{"compound": "an In vacancy near the interface of Al2O3 on cation-terminated In0.5Ga0.5As(001)", "system": "6.4 Å into the In0.5Ga0.5As from interface 2, the lower cation-terminated (001) face of In0.5Ga0.5As against Al2O3, at a site bonded to 4 As", "method": "r²SCAN", "remark": "one site in one model; the defect moves or rebonds away from this site; the same calculation in HSE06 missed its lab check", "+1/-2 trap level above the In0.5Ga0.5As valence band edge [eV]": 0.19}